When a Hf_Ga center in zinc-blende gallium antimonide in #216 (net charge +1 e) is calculated with r2SCAN, the isotropic on-site force constant of Hf is 11.2 eV/Å².